Computed values

| Crystal | Space group | Method | Bulk modulus B0 [GPa] |
|---|---|---|---|
| Pd6Zn2B | #225 | PBEsol | 181 |
| Ta12SnAu3 | #202 | PBEsol | 208 |
| TiPtAu | #129 | PBEsol | 200 |
| TiNiSnS3 | #11 | rVV10 | 45 |
| Sc6Ru5Sn | Immm | PET-OMat-S (machine-learned potential) | 126 |
| Ti2Pt3 | #63 | PBEsol | 212 |
| Ca2YAgSe4 | #10 | r2SCAN | 58 |
| Co5Ag3 | #65 | EAM (force field) | 158 |
| Ti2CrIr | #123 | MACE-MPA-0 (machine-learned potential) | 205 |
| Sr3In3SnGe2H3 | R3 | PBEsol | 44 |
| Fe2Co3Ir7 | #65 | PET-OMat-S (machine-learned potential) | 208 |
| Mg3Lu2ScN3O3 | #12 | HISS | 184 |
| Co2Ag | #164 | EAM (force field) | 150 |
| KAlS2 | C2/c | SevenNet-l3i5 (machine-learned potential) | 16 |
| K2NaCrH6 | Fm-3m | MACE-MPA-0+D3(BJ) (machine-learned potential) | 25 |
| Ga2Al2P3Sb | P3m1 | SOGGA | 75 |
| InGa2BAs4 | #8 | PBEsol | 74 |
| CsC2N5 | #15 | PBEsol | 12 |
| ordered Ti2Ta0.5Nb0.5P | #38 | r2SCAN | 177 |
| W2Mo5 | #139 | PBEsol | 292 |
| BaSr2Ag3O6 | C2/m | MACE-MPA-0 (machine-learned potential) | 79 |
| Hf5Ga | #65 | PET-MAD-S 1.6 (machine-learned potential) | 94 |
| NbPtAg4 | #10 | PBEsol | 160 |
| RhCo3Ni2 | #156 | PBEsol | 241 |